Calculated properties

Calculations on BaTe₂O₆ (space group Cmcm) (gap: G0W0) with G0W0@r2SCAN yield a theoretical least direct gap by G0W0, before the exciton of 4.51 eV.
Calculations on HfTiMoO₇ (space group Cmcm) (gap: G0W0) with G0W0@r2SCAN yield a theoretical least direct gap by G0W0, before the exciton of 1.83 eV.